Computed values

## low-density amorphous InGaZnO4 (5.24 g/cm³), O atom (bonded to 1 Ga and 2 Zn; 2.81 Å from the defect) at an O vacancy holding one H (charge +1; as H on metal; the missing O was bonded to 2 Ga and 1 Zn; nearest metals Ga at 1.9 Å, Zn at 2.7 Å, Ga at 3.1 Å, Zn at 3.2 Å and Ga at 3.3 Å)
HSE06 on r²SCAN geometries results
remark: such values missed their lab check; a learned potential made the glass
quadrupole coupling C_Q of ¹⁷O: 5.13 MHz